First-principles data

When loss of one H atom from adsorbed SiHI2 to the surface, forming SiI2* and H*, on Si-terminated TiSi2 (C54) (111) is calculated with rev-vdW-DF2, the Si-H distance in the transition state (breaking bond) is 2.27 Å, the magnitude of the transition state's imaginary frequency (rigid slab) is 110 cm-1, the net Bader charge on the adsorbate in the transition state is -0.79 e and the zero-point correction to the forward barrier is -0.05 eV. We ran ωB97M-V/C-PCM//B3LYP-D4 with no outer waters on the binding of C6H4O2²⁻ to [In(H2O)6]³⁺ in water to give [In(C6H4O2)(H2O)4]⁺ and 2 H2O (ligand, in any protonation state: catecholate) (remark: the same calculation in ωB97M-V/SMD missed its lab check) and found that its log10 of the binding constant at 25 °C is 56.0. We ran transition-state theory on r²SCAN+rVV10 on Hf(NO3)4 adsorbed on a full inhibitor layer of (dimethylamino)trimethylsilane (bound by SiMe3(NMe2) → SiC5H14N* + ½ H2; 1.9 per nm²) on pristine Ru(0001) (1.57 nm² supercell) (remark: not checked against measurements; it binds more strongly between the inhibitors; the adsorbed precursor is ionized, so this holds only at about one per cell; with estimated vibrations) and found that its log10 of the rate constant of molecular desorption in s⁻¹ (150 °C) is 12.2. When Y-doped m-ZrO2 (P21/c), 6.25 cat% Y, with 1.56% compensating O vacancies (lattice-matched to the polar phase's (001) plane under -3% biaxial strain, own minimum-energy orientation, cation disorder from a single Zr30Y2O63 SQS) is calculated with r²SCAN+rVV10, the effective coordination number of Y is 6.6, the mean bond length of Y is 2.243 Å, the effective coordination number of Zr is 6.4, the mean bond length of Zr is 2.109 Å, the effective coordination number of O is 3.3 and the mean bond length of O is 2.116 Å. When cleavage of the TiH2–H bond in gas-phase TiH3 is calculated with B2GP-PLYP-D3(BJ)//ωB97X-D3(BJ) (remark: not checked against measurements), the bond dissociation energy at 0 K is 2.46 eV. We ran r²SCAN on orthorhombic antipolar ZrO2 (space group No. 61, Pbca) containing barium on 3.12% of its cation sites and charge-balancing oxygen vacancies on 1.56% of its O sites (lattice-matched to the polar phase's (001) plane under 0% biaxial strain, own minimum-energy orientation, cation disorder from a single Zr31BaO63 SQS) (remark: not checked against measurements) and found that its shortest edge of the pseudocubic cell is 5.074 Å, its middle edge of the pseudocubic cell is 5.119 Å and its longest edge of the pseudocubic cell is 5.308 Å. When Sn-substituted Pca2₁ ZrO2, 3.12% of cation sites (zero stress, one Zr31SnO64 SQS supercell, best unconstrained minimum-energy path found for switching 32 f.u.) is calculated with r²SCAN+rVV10, the volume per cation site (at the transition state) is 34.03 Å³ and the calculated band gap (at the transition state) is 4.56 eV. We ran r²SCAN+rVV10 on a polar o-phase (Pca21) ZrO2 (111) film with 2 layers of metal ions and vacuum on both sides (polar axis along c, 4 H2O adsorbed on each surface per 46 Å² cell) (remark: not checked against measurements) and found that its effective coordination number in cation layer 1 (counted from the polarization's positive face) is 6.4 and its effective coordination number in cation layer 2 (counted from the polarization's positive face) is 6.4. We ran r²SCAN+rVV10 on the band of the symmetric N-H stretch of NH2 bonded to Si (one mode per cell) at the reacting site after the step N-H* + MoF6 → N-MoF5* + HF on β-Si3N4(0001) surface terminated with 6.0 NH2 and 6.0 NH per nm² (cell area 1.5 nm²) (remark: not checked against measurements; the product may have lower forms) and found that its infrared intensity (per cell, field normal to the surface) is 5.7 km/mol. We ran r²SCAN+rVV10 on the ligand transfer F* + SiCl2(CH3)2 → Cl* + SiFCl(CH3)2, which hands Cl to a top Hf atom (originally bonded to 5 F and 1 O) on amorphous HfO2 with 6.7 F per nm² (1.19 nm² cell) (remark: one patch of a glass that a learned potential made; the surface is metastable, as it has a lower form) and found that its Cl-Hf distance at the transition state (a bond that the reaction forms) is 2.61 Å, its Si-F distance at the transition state (a bond that the reaction forms) is 1.90 Å, its Si-Cl distance at the transition state (a bond that the reaction breaks) is 2.38 Å, its F-Hf distance at the transition state (a bond that the reaction breaks) is 2.06 Å and its lower bound on the transition state's imaginary frequency is 80 cm-1. We ran HSE06 on r²SCAN geometries on a Ga atom (bonded to 4 O; 2.71 Å from the defect) at interstitial H (charge -1; as a hydroxyl; nearest metals Ga at 2.5 Å, Ga at 2.7 Å, In at 2.8 Å, Ga at 3.2 Å and Zn at 3.2 Å) in amorphous-phase InGaZnO4 (remark: such values missed their lab check; a learned potential made the glass; it may ionize in a larger cell; metals trap two of the electrons, and in HSE06 such forms are almost never as stable as charge +1; includes a lasting rearrangement of the glass) and found that its quadrupole coupling C_Q of ⁷¹Ga is 13.0 MHz. When the gas-phase reaction RhCp(C2H4)2 + H2 → RhH(C2H4)2 + CpH is calculated with transition-state theory on ωB97M(2)//PBE0-D3(BJ) (remark: not checked against measurements; the saddle lies below the separated products; far from the other functionals; oxidative addition wasn't searched), the log10 of the rate per molecule in s⁻¹ under 100 Pa of the co-reactant (200 °C) is -16.3, the log10 of the rate per molecule in s⁻¹ under 100 Pa of the co-reactant (300 °C) is -12.8 and the log10 of the rate per molecule in s⁻¹ under 100 Pa of the co-reactant (400 °C) is -10.4.